Calculated properties

We ran PET-OMAD-S (machine-learned potential) on ScInAlN3 (space group P3m1) (at 8 GPa) and found that its mean lattice thermal conductivity at 300 K is 13.02 W/(m K), its lattice thermal conductivity across the c axis at 300 K is 13.78 W/(m K), its lattice thermal conductivity along the c axis at 300 K is 11.49 W/(m K) and its mean lattice thermal conductivity at 300 K with a single isotope of each element is 13.03 W/(m K). We ran HSE06 on Hg₄MgSTe₄ (space group I4̄m2, tetragonal) and found that its computed smallest direct gap is 0.500 eV and its hole mass (harmonic mean over directions) is 0.122 m_e. We ran B3PW91 on CaV2O5 (space group Pmmn) and found that its computed band gap is 3.31 eV. We ran PBEsol on CdZnSr₄P₂As₂ (space group Pm, monoclinic) and found that its formation energy is -0.87 eV per atom.